DFT results

compound & space group & case & method & remark & specific surface energy [J/m2] \\
\hline
tetragonal AgCuGaAlS4 & I-4 & (101) surface plane & r2SCAN+rVV10 & - & 0.63 \\
hexagonal InGaS3 & P61 & (0001) surface plane & r2SCAN & perhaps lowered by a distortion & 0.54 \\
Si2O(BO3)2 & P321 & (0001) surface & r2SCAN & may be polar & 1.09 \\
trigonal AlSiAs4Te3 & P-3 & (0001) surface plane & r2SCAN+rVV10 & - & 0.12 \\